Mn4FePtNi4 in P4mm, no. 99, biaxial ε∥ = +0.8%, (001) plane | DFT (r2SCAN) | density of states within about 0.2 eV of the Fermi level 0.574 states/eV per atom | spin polarisation near the Fermi level -52.30 % | largest spin moment on one atom 3.740 μB
MgHfNi4 in F-43m, -3.6% biaxial strain in the (001) plane | OFR2 | density of states within about 0.2 eV of the Fermi level 0.638 states/eV per atom | energy relative to the unstrained cell 28.65 meV/atom | mean in-plane stress, positive in tension -10.43 GPa
TaRu2In in Fm-3m, no. 225 | DFT-PBEsol (remark: doubtful: the average over energy may be far from the value at the Fermi level itself, and can even change the other way) | density of states within about 0.2 eV of the Fermi level 0.162 states/eV per atom
UCuC2 in P4/nmm, no. 129 | DFT-PBEsol | density of states within about 0.2 eV of the Fermi level 0.790 states/eV per atom | spin polarisation near the Fermi level 51.21 % | largest spin moment on one atom 0.586 μB